tetragonal WIr (space group #123), (101) surface plane; PBE; surface energy: 2.7 J/m²
trigonal LaAl2Ge2 (space group #164), (0001) surface plane; PBE; surface energy: 0.8 J/m²
orthorhombic thorium monosilicide (space group #63), (131) surface plane; PBE; surface energy: 1.3 J/m²
tetragonal La5Tl3 (space group #140), (101) surface plane; PBE; surface energy: 0.7 J/m²